Simulation summary

According to AM05, NV<sub>2</sub>Zn (No. 194) has a density of electronic states g(E) within roughly 0.2 eV on either side of the Fermi level of 0.681 states/eV per atom.

At the r2SCAN level, CHf<sub>3</sub>Sb (No. 63) shows a density of electronic states g(E) within roughly 0.2 eV on either side of the Fermi level of 0.393 states/eV per atom.